DFT results

At the PBEsol level, monoclinic Cu2Au4Ag4Mn in #8 shows a magnetization M of 0.38 μB per atom.

According to PBEsol+U+SOC, the (110) facet of tetragonal ZnAgGd2 in #123 (d_slab = 7.6 Å) has a magnetization M of 3.78 μB per atom.

At the r²SCAN level, LaY2IrO7 in Cmcm shows a magnetization M of 0.18 μB per atom.

At the r²SCAN level, tetragonal CoFe5Mn2 in #107 shows a magnetization M of 2.77 μB per atom.

According to r²SCAN, a (10-10)-oriented slab of Ni5Mn (~7 Å slab cut parallel to {11-20} of the hexagonal parent structure, with Pd occupying the outermost Ni sites) has a magnetization M of 1.10 μB per atom.

At the r2SCAN+rVV10 level, orthorhombic Al8Rh2Fe in #71 (remark: not the ground state) shows a magnetization M of 0.12 μB per atom.

At the HSEsol level, the (11-20) facet of rhombohedral FeLa in #166 (d_slab = 7.9 Å) (remark: doubtful: the result may owe much to the strain of another method's geometry) shows a magnetization M of 0.73 μB per atom.

At the rev-vdW-DF2 level, triclinic MnAsSeS3 in #2 shows a magnetization M of 0.35 μB per atom.

At the WC level, rhombohedral CuRuSr2O6 in #146 shows a magnetization M of 0.10 μB per atom.

At the LDA level, an isolated sheet of orthorhombic CuGeO3 in #51 (2-layer-thick film) (remark: not the ground state) shows a magnetization M of 0.00 μB per atom.

At the HSE06 level, the (10-11) surface of CoCu in R-3m (4.3 Å film) (remark: doubtful: the run may have ended in a false, metastable or unconverged electronic or spin state) shows a magnetization M of 0.99 μB per atom.

According to LDA, the (100) facet of tetragonal CoFeSrSi2 in #119 (d_slab = 5.9 Å) has a magnetization M of 0.26 μB per atom.

At the HSE12 level, tetragonal Bi2Mn2Ba in #139 (remark: not the ground state) shows a magnetization M of 1.93 μB per atom.

At the optPBE-vdW level, the (100) facet of tetragonal Ni6PdPt2 in #136 (d_slab = 15.3 Å) shows a magnetization M of 0.57 μB per atom.

According to HISS, the (11-20) facet of rhombohedral TiNiLa2O6 in #148 (d_slab = 11.1 Å) (remark: not the ground state) has a magnetization M of 0.20 μB per atom.

At the r²SCAN level, orthorhombic Ni4PtFe3 in #65 shows a magnetization M of 1.54 μB per atom.